Simulation summary

Formula; Symmetry; System; Method; Remark; Result
Pb₄Sn₃S₇; Imm2; -3% [100] uniaxial strain; r2SCAN; -; "longest Pb bond length in the first coordination shell 3.004 Å; average Poisson strain 0.921 %"
β-PbO; Pbcm; at 3 GPa; r2SCAN+rVV10; -; "longest Pb bond length in the first coordination shell 2.456 Å; volume change -7.862 %"
Pb3ZnSSe3; Amm2; at 1.5 GPa; HSE06; -; "longest Pb bond length in the first coordination shell 3.242 Å; volume change -4.312 %"
Pb₂FeTaO₆; Pmm2; -; r2SCAN; not the ground state; longest Pb bond length in the first coordination shell 3.217 Å
Pb₃STeSe; C2/m; (100) in-plane biaxial strain of -1.2%; HSE06; -; "longest Pb bond length in the first coordination shell 3.193 Å; out-of-plane strain ε_⊥ for the (100) orientation 1.265 %"
Pb₆S₂SeTe₃; Pmmm; (001) in-plane biaxial strain of +0.75%; HSE06; -; "longest Pb bond length in the first coordination shell 3.219 Å; out-of-plane strain ε_⊥ for the (001) orientation -0.496 %"
Mg₂Pb₃Se₃S₂; Imm2; -1.5% [100] uniaxial strain; HSE06; -; "longest Pb bond length in the first coordination shell 3.209 Å; average Poisson strain 0.424 %"
BaPbNCl; Pmm2; 4.5 GPa; r2SCAN; -; "longest Pb bond length in the first coordination shell 2.293 Å; volume change -9.702 %"
Sn₂Pb₃Si₃; Amm2; (001) in-plane biaxial strain of -1.5%; r2SCAN; -; "longest Pb bond length in the first coordination shell 2.899 Å; out-of-plane strain ε_⊥ for the (001) orientation 1.445 %"
Pb₃O₄; Pbam; (001) in-plane biaxial strain of -1%; HSE06; -; "longest Pb bond length in the first coordination shell 3.150 Å; out-of-plane strain ε_⊥ for the (001) orientation 0.329 %"
Pb₂CdSnSe₂S₂; Pm; (100) in-plane biaxial strain of -1.6%; r2SCAN; -; "longest Pb bond length in the first coordination shell 3.136 Å; out-of-plane strain ε_⊥ for the (100) orientation 1.581 %"
Mg₂Pb₃S₃Se₂; Imm2; -; HSE06; -; longest Pb bond length in the first coordination shell 3.176 Å
Pb₇SnS₆Se₂; P2/m; (100) in-plane biaxial strain of +3%; HSE06; -; "longest Pb bond length in the first coordination shell 3.101 Å; out-of-plane strain ε_⊥ for the (100) orientation -1.985 %"
TaPb₂; Fddd; +2% [010] uniaxial strain; r2SCAN; -; "longest Pb bond length in the first coordination shell 3.767 Å; average Poisson strain -0.665 %"
MnPb₄; Fmmm; -; r2SCAN; not the ground state; longest Pb bond length in the first coordination shell 3.427 Å
PbS; Cmcm; 6 GPa; r2SCAN+rVV10; -; "longest Pb bond length in the first coordination shell 2.899 Å; volume change -10.22 %"
PbNb6S16; Amm2; -; r2SCAN; -; longest Pb bond length in the first coordination shell 3.369 Å
SnPbGe₄Si₁₀; Amm2; -; r2SCAN; -; longest Pb bond length in the first coordination shell 2.614 Å
PbO₂; Pnma; (010) in-plane biaxial strain of -1.5%; r2SCAN; -; "longest Pb bond length in the first coordination shell 2.324 Å; out-of-plane strain ε_⊥ for the (010) orientation 1.240 %"
Pb₂Zn₂S₃Te; Amm2; 1 GPa; HSE06; -; "longest Pb bond length in the first coordination shell 3.297 Å; volume change -2.319 %"
PbRuO₃; P2₁/m; 4 GPa; HSE06+D3; -; "longest Pb bond length in the first coordination shell 2.409 Å; volume change -4.270 %"
PbGe3O8; C2/m; +0.8% uniaxial strain along [010]; r2SCAN; -; "longest Pb bond length in the first coordination shell 2.137 Å; average Poisson strain -0.295 %"
Pb₂SnS₃; Pmmn; (001) in-plane biaxial strain of -0.5%; HSE06; -; "longest Pb bond length in the first coordination shell 3.328 Å; out-of-plane strain ε_⊥ for the (001) orientation -0.051 %"
Pb₃Be₃S₂Se₄; Cm; +1.5% [010] uniaxial strain; r2SCAN; -; "longest Pb bond length in the first coordination shell 3.103 Å; average Poisson strain -0.351 %"
Pb₃SnS₂Se₂; Pmm2; +0.5% [100] uniaxial strain; HSE06; -; longest Pb bond length in the first coordination shell 3.182 Å
Pb₄Zn₂Se₃Te₃; C2/m; 6 GPa; r2SCAN; -; "longest Pb bond length in the first coordination shell 3.156 Å; volume change -13.69 %"